First-principles data

Compound & System & Theory & Remark & Magnitude of the in-plane relative cation–anion displacement in the middle of the slab [angstrom] & out-of-plane polar displacement of cations relative to anions at the film centre (magnitude) [angstrom] \\
\hline
a free-standing (010) film of 5 cation layers cut from polar orthorhombic (Pca21) ZrO2 & polar axis c, bare & r2SCAN+rVV10 & not checked against measurements; it may have no barrier to the lower form; only metastable & 0.304 & 0.007 \\